DFT results

Calculations on Sc3Au2Zn in P4/mmm, tetragonal with HSE06 yield a V/N of 19.3 Å³/atom.
Calculations on ordered Hf1.5Zr0.5In in P-3m1, trigonal with PBEsol yield a DOS near EF (about ±0.4 eV) of 0.970 states/eV per atom, a VRH shear modulus G of 52.01 GPa, a Young's modulus (Voigt–Reuss–Hill average) of 135.5 GPa, a maximum phonon frequency at Γ (simulation cell) of 174.6 cm^-1, an excess enthalpy over a mechanical mixture of P63/mmc Zr2In and P63/mmc Hf2In of 1.210 meV/atom and a polycrystalline Poisson's ratio ν (Hill average) of 0.302.
With TM, we obtain for TaGa2Al in I4/mmm, tetragonal a DOS near EF (about ±0.2 eV) of 0.177 states/eV per atom and an avg. Fermi velocity vF of 3.338 10⁵ m/s.
With PET-MAD-S 1.6 (machine-learned potential), we obtain for ordered Ga0.4Al0.6P0.4Sb0.6 in R3m, rhombohedral a V/N of 25.5 Å³/atom.
With PET-OMAD-S (machine-learned potential), we obtain for ordered Mg0.5Hg0.5GeAs2 in I-4, tetragonal (remark: without LO-TO splitting) a highest Γ-point phonon frequency of 289 cm^-1.
With BLYP+SOC, we obtain for Rh6ZnGaSn4 in P6/mmm, hexagonal a DOS near EF (about ±0.4 eV) of 0.633 states/eV per atom.
With HSE06, we obtain for TiNbAl4 in F-43m, cubic a computed band gap Eg of 0.00 eV.
Calculations on B19 NbPt with PBEsol+DMFT yield a largest long-lived d-shell local moment in the paramagnetic state of 0.178 μ_B, a max. d-shell μ_inst of 1.744 μ_B and an effective mass enhancement of 1.123.